DFT results

According to r²SCAN + SOC, electron carriers in Sc₃IrO₆ [R3̄] has a Seebeck coefficient at room temperature and a carrier concentration of 1e+18 cm⁻³ of -756 μV/K, a Seebeck coefficient at room temperature and a carrier concentration of 1e+19 cm⁻³ of -557 μV/K, a Seebeck coefficient at room temperature and a carrier concentration of 1e+20 cm⁻³ of -359 μV/K and a Seebeck coefficient at room temperature and a carrier concentration of 1e+21 cm⁻³ of -164 μV/K.
According to HSE06 + SOC, electrons in InAsS3 [Cmc21] has a Seebeck coefficient at room temperature and a carrier concentration of 1e+18 cm⁻³ of -442 μV/K, a Seebeck coefficient at room temperature and a carrier concentration of 1e+19 cm⁻³ of -250 μV/K, a Seebeck coefficient at room temperature and a carrier concentration of 1e+20 cm⁻³ of -95 μV/K and a Seebeck coefficient at room temperature and a carrier concentration of 1e+21 cm⁻³ of -33 μV/K.
At the r²SCAN + SOC level, p-type transport in defect chalcopyrite CdGa₂Se₄ [I4̄] shows a Seebeck coefficient at room temperature and a carrier concentration of 1e+18 cm⁻³ of 508 μV/K, a Seebeck coefficient at room temperature and a carrier concentration of 1e+19 cm⁻³ of 321 μV/K, a Seebeck coefficient at room temperature and a carrier concentration of 1e+20 cm⁻³ of 175 μV/K and a Seebeck coefficient at room temperature and a carrier concentration of 1e+21 cm⁻³ of 70 μV/K.
According to r²SCAN + SOC, electron carriers in Mg₃WN₃ [Cmcm] (remark: The undoped crystal's own electrons and holes change the coefficient by 10 μV/K or more up to 10²⁰ per cm³ at 300 K, up to 10²⁰ at 600 K and up to 10²¹ at 900 K, and the second set's often at heavier doping and lower temperature too. Those values, of which some even have their sign reversed, hang on the overlap, and on giving electrons and holes the same relaxation time. r2SCAN can close a real gap) has a Seebeck coefficient at room temperature and a carrier concentration of 1e+18 cm⁻³ of 2 μV/K, a Seebeck coefficient at room temperature and a carrier concentration of 1e+19 cm⁻³ of 2 μV/K, a Seebeck coefficient at room temperature and a carrier concentration of 1e+20 cm⁻³ of -2 μV/K and a Seebeck coefficient at room temperature and a carrier concentration of 1e+21 cm⁻³ of 4 μV/K.
At the r²SCAN + SOC level, p-type transport in Sc₂O₂S [P6₃/mmc] shows a Seebeck coefficient at room temperature and a carrier concentration of 1e+18 cm⁻³ of 570 μV/K, a Seebeck coefficient at room temperature and a carrier concentration of 1e+19 cm⁻³ of 374 μV/K, a Seebeck coefficient at room temperature and a carrier concentration of 1e+20 cm⁻³ of 198 μV/K and a Seebeck coefficient at room temperature and a carrier concentration of 1e+21 cm⁻³ of 64 μV/K.
According to r²SCAN + SOC, electrons in CaTiS3 [Pnma] (remark: The undoped crystal's own electrons and holes change the coefficient by 10 μV/K or more up to 10¹⁸ per cm³ at 600 K and up to 10¹⁹ at 900 K, and the second set's often at heavier doping and lower temperature too. Those values hang on the gap, and on giving electrons and holes the same relaxation time. r2SCAN usually makes a gap too narrow. HSE06 gives these bands a gap of 1.00 eV) has a Seebeck coefficient at room temperature and a carrier concentration of 1e+18 cm⁻³ of -581 μV/K, a Seebeck coefficient at room temperature and a carrier concentration of 1e+19 cm⁻³ of -384 μV/K, a Seebeck coefficient at room temperature and a carrier concentration of 1e+20 cm⁻³ of -194 μV/K and a Seebeck coefficient at room temperature and a carrier concentration of 1e+21 cm⁻³ of -54 μV/K.
At the r²SCAN + SOC level, electron carriers in Zn₄V₂O₉ [P2₁] shows a Seebeck coefficient at room temperature and a carrier concentration of 1e+18 cm⁻³ of -661 μV/K, a Seebeck coefficient at room temperature and a carrier concentration of 1e+19 cm⁻³ of -463 μV/K, a Seebeck coefficient at room temperature and a carrier concentration of 1e+20 cm⁻³ of -264 μV/K and a Seebeck coefficient at room temperature and a carrier concentration of 1e+21 cm⁻³ of -65 μV/K.
According to HSE06 + SOC, p-type transport in LaInTeO₆ [P3̄1c] (remark: The holes are so heavy that they may hop rather than move in bands, which the calculation assumes) has a Seebeck coefficient at room temperature and a carrier concentration of 1e+18 cm⁻³ of 781 μV/K, a Seebeck coefficient at room temperature and a carrier concentration of 1e+19 cm⁻³ of 583 μV/K, a Seebeck coefficient at room temperature and a carrier concentration of 1e+20 cm⁻³ of 385 μV/K and a Seebeck coefficient at room temperature and a carrier concentration of 1e+21 cm⁻³ of 188 μV/K.
At the HSE06 + SOC level, p-type transport in Ba(C₂H₂O₄)(C₂O₄)·2H₂O [C2/c] (remark: The holes are so heavy that they may hop rather than move in bands, which the calculation assumes) shows a Seebeck coefficient at room temperature and a carrier concentration of 1e+18 cm⁻³ of 770 μV/K, a Seebeck coefficient at room temperature and a carrier concentration of 1e+19 cm⁻³ of 572 μV/K, a Seebeck coefficient at room temperature and a carrier concentration of 1e+20 cm⁻³ of 373 μV/K and a Seebeck coefficient at room temperature and a carrier concentration of 1e+21 cm⁻³ of 173 μV/K.
At the r²SCAN + SOC level, electron carriers in γ-PbGe₄O₉ shows a Seebeck coefficient at room temperature and a carrier concentration of 1e+18 cm⁻³ of -642 μV/K, a Seebeck coefficient at room temperature and a carrier concentration of 1e+19 cm⁻³ of -444 μV/K, a Seebeck coefficient at room temperature and a carrier concentration of 1e+20 cm⁻³ of -252 μV/K and a Seebeck coefficient at room temperature and a carrier concentration of 1e+21 cm⁻³ of -94 μV/K.
At the r²SCAN + SOC level, p-type transport in MgTi₂O₅ [Cmc2₁] shows a Seebeck coefficient at room temperature and a carrier concentration of 1e+18 cm⁻³ of 700 μV/K, a Seebeck coefficient at room temperature and a carrier concentration of 1e+19 cm⁻³ of 502 μV/K, a Seebeck coefficient at room temperature and a carrier concentration of 1e+20 cm⁻³ of 306 μV/K and a Seebeck coefficient at room temperature and a carrier concentration of 1e+21 cm⁻³ of 130 μV/K.
According to r²SCAN + SOC, electron carriers in fresnoite (Ba₂TiSi₂O₈) has a Seebeck coefficient at room temperature and a carrier concentration of 1e+18 cm⁻³ of -696 μV/K, a Seebeck coefficient at room temperature and a carrier concentration of 1e+19 cm⁻³ of -498 μV/K, a Seebeck coefficient at room temperature and a carrier concentration of 1e+20 cm⁻³ of -300 μV/K and a Seebeck coefficient at room temperature and a carrier concentration of 1e+21 cm⁻³ of -104 μV/K.
According to HSE06 + SOC, electron carriers in Ba₂LaInO₅ [Cmc2₁] has a Seebeck coefficient at room temperature and a carrier concentration of 1e+18 cm⁻³ of -379 μV/K, a Seebeck coefficient at room temperature and a carrier concentration of 1e+19 cm⁻³ of -191 μV/K and a Seebeck coefficient at room temperature and a carrier concentration of 1e+20 cm⁻³ of -58 μV/K.
At the r²SCAN + SOC level, electron carriers in Hf₃ZrO₈ [I4̄2m] shows a Seebeck coefficient at room temperature and a carrier concentration of 1e+18 cm⁻³ of -586 μV/K, a Seebeck coefficient at room temperature and a carrier concentration of 1e+19 cm⁻³ of -392 μV/K, a Seebeck coefficient at room temperature and a carrier concentration of 1e+20 cm⁻³ of -226 μV/K and a Seebeck coefficient at room temperature and a carrier concentration of 1e+21 cm⁻³ of -98 μV/K.
At the r²SCAN + SOC level, electron carriers in M′-SmTaO₄ shows a Seebeck coefficient at room temperature and a carrier concentration of 1e+18 cm⁻³ of -617 μV/K, a Seebeck coefficient at room temperature and a carrier concentration of 1e+19 cm⁻³ of -419 μV/K, a Seebeck coefficient at room temperature and a carrier concentration of 1e+20 cm⁻³ of -227 μV/K and a Seebeck coefficient at room temperature and a carrier concentration of 1e+21 cm⁻³ of -71 μV/K.
According to HSE06 + SOC, p-type transport in Ba₂CaS₃ [P3̄m1] has a Seebeck coefficient at room temperature and a carrier concentration of 1e+18 cm⁻³ of 510 μV/K, a Seebeck coefficient at room temperature and a carrier concentration of 1e+19 cm⁻³ of 320 μV/K, a Seebeck coefficient at room temperature and a carrier concentration of 1e+20 cm⁻³ of 168 μV/K and a Seebeck coefficient at room temperature and a carrier concentration of 1e+21 cm⁻³ of 69 μV/K.